Simulation summary

Compound; Space group; Method; Remark; Formation energy from the elements [eV/atom]
BaAsO3; Fm-3m; PBEsol; -; -1.97
SrPt2ZnAl; I-4m2; MS0; -; -0.84
Hf3Te; Pm-3m; MACE-MPA-0 (machine-learned potential); -; -0.14
CaAgGaSe2S; P1; SOGGA11; doubtful: it includes the strain energy of another functional's geometry; -0.84
NdNi4Ag; F-43m; PET-OMat-S (machine-learned potential); -; -0.22
Zn6S5Se; P31m; PBEsol; -; -0.80
Ir2PdPtO8; Immm; r²SCAN; -; -0.72
ZrNi4In; F-43m; PBEsol; -; -0.42
Ga6P5As; Pmm2; PBEsol; -; -0.39
AlGaNb2O8; Cm; PBEsol; -; -2.64
Mo2IrRu5Al4; I4/mmm; PET-OMAD-S (machine-learned potential); -; -0.51
SbInSe2; R-3m; PET-OMAD-S (machine-learned potential); -; -0.30
La3BiS3; C2/m; HSE06; -; -2.05
HfTiB4; P6/mmm; RPA@r2SCAN; -; -1.03
TiMoP2; P-3m1; SOGGA; -; -0.98
WMo2STe4Se; Cm; rVV10; -; -0.30